According to GGA-PBE, the (100) surface of SrAg2Si2 (I4/mmm) (8.8 Å film) has a work function of 3.81 eV.
According to AM05, FeTa2O6 (100) (P4_2/mnm) (7.2 Å thin film) has a work function of 4.89 eV.
According to GGA-PBEsol, a (111)-oriented film of RuGe2 (thickness ≈ 14 Å, Ag substituted for the outermost Ge) has a work function of 4.14 eV.
At the DFT-LDA level, Cu2Al5 (010) (P-1) (11.3 Å thin film) shows a work function of 4.40 eV.
According to GGA-PBEsol, Mn3Sn (0001) (P6_3/mmc) (8.6 Å thin film) has a work function of 4.50 eV.
At the GGA-PBE level, InGaSb2 (010) (Cm) (11.6 Å thin film) shows a work function of 4.32 eV.
According to PW91, a (010) film of TiGeSi (about 8 Å thick (on the ordered crystal's own axes), with Sn for the outermost Ge) has a work function of 4.23 eV.
As measured, Co (fcc, Fm-3m) has a work function of 5 eV. At the GGA-PBE level, Co (001) (Fm-3m) (7.0 Å thin film) shows a work function of 4.57 eV.
According to GGA-PBEsol, the (100) surface of AgCuIn4 (I422) (6.8 Å film) has a work function of 4.20 eV.
According to GGA-PBEsol, In3P2As (100) (I4/mmm) (3.9 Å thin film) (remark: doubtful) has a work function of 4.62 eV.
According to GGA-PBEsol, TiSi (010) (Cmmm) (12.3 Å thin film) has a work function of 3.67 eV.
At the GGA-PBEsol level, V_{Ga}⁰ in a sheet of InGaSe2 (cell size N_atoms = 48) shows a work function of 5.47 eV.
According to r²SCAN, MoRu (11-20) (P-6m2) (4.1 Å thin film) has a work function of 4.00 eV.
Experiment gives ZrB2 (P6/mmm) a work function of 3.67 eV (extrapolated to 0 K; increases linearly with temperature, thermionic emission). According to r²SCAN, AlB2-type ZrB2 (11-20) (6.3 Å thin film) has a work function of 3.95 eV.
In the lab, TaN (phase not stated) shows a work function of 4.3 eV (film, approximate, gate metal). According to WC, θ-TaN (11-20) (4.4 Å thin film) has a work function of 3.88 eV.
According to DFT-LDA, MoAlSi (0001) (P3_212) (8.8 Å thin film) has a work function of 4.44 eV.
At the GGA-PBE level, a (100) film of Fe4Co (about 11 Å thick ({211} on the underlying cubic axes), with Mn for the outermost Fe) shows a work function of 4.09 eV.
When Fe (Im-3m) is measured, the work function is 4.81 eV. At the r²SCAN level, hcp Fe (0001) (P6_3/mmc) (15.4 Å thin film) (remark: doubtful) shows a work function of 5.23 eV.
According to r2SCAN+rVV10, Pb_{Bi} (site 2 of 2) in a sheet of ScBi2SbTe6 (1 of 4 replaced) (remark: doubtful) has a work function of 5.26 eV.
Experiment gives K (Im-3m) a work function of 2.22 eV (average over surfaces). At the AM05 level, K (001) (Im-3m) (5.2 Å thin film) shows a work function of 2.10 eV.
According to r2SCAN+rVV10, Co2NiSi6 (11-20) (P-3m1) (5.6 Å thin film) has a work function of 4.97 eV.
According to r²SCAN, pyrite-type PtBi2 (001) (Pa-3) (6.7 Å thin film) has a work function of 4.28 eV.
At the DFT-LDA level, a (100)-oriented film of IrPtSi2 (thickness: approx. 7 Å, indexing: ordered cell, substitution: Ru for outermost Ir) shows a work function of 5.03 eV.
At the DFT-LDA level, YP (001) (Fm-3m) (8.4 Å thin film) shows a work function of 4.05 eV.
At the PBE+D3(BJ) level, a free-standing 2D crystal of Hf3TaSSe7 (Cm) (N = 2 layers) shows a work function of 4.98 eV.
Measurements on NiO (Fm-3m) find a work function of 6.3 eV (photoemission spectroscopy). According to RPBE, NiO (001) (Fm-3m) (4.2 Å thin film) (remark: not the ground state) has a work function of 4.01 eV.
At the rev-vdW-DF2 level, a sheet of NbWSe4 (Cm) (2 layers) shows a work function of 5.63 eV.
According to PBEsol+D3(BJ), the (110) surface of fluorite-type Al2Cu (Fm-3m) (10.1 Å film) has a work function of 4.48 eV.
At the DFT-LDA level, rock-salt ScS (001) (10.3 Å thin film) shows a work function of 2.98 eV.
At the r²SCAN level, the (010) surface of TiVO4 (Pc) (13.7 Å film) shows a work function of 5.67 eV.
At the GGA-PBEsol level, HfZrN2 (11-20) (P-6m2) (4.8 Å thin film) shows a work function of 3.67 eV.
According to r²SCAN, the (0001) surface of InC (P63/mmc) (7.5 Å film) has a work function of 4.48 eV.